DFT results

Formula  Space group  Theory  Result
LiSbTa₂N₄  I4̄m2, no. 119  PET-MAD-S 1.6 (machine-learned potential)  volume 10.9 Å³/atom
MoReS₆  P4/m, no. 83  DFT (PBEsol)  density of states within about 0.2 eV of the Fermi level 0.358 states/eV per atom
ScTi₄Fe₅Sn₅  R3m, no. 160  DFT (PBE)  lattice constant a 4.291 Å; lattice constant c 52.95 Å
Cu₂ScGaO₄  P3̄m1, no. 164  r2SCAN meta-GGA  bulk modulus 157 GPa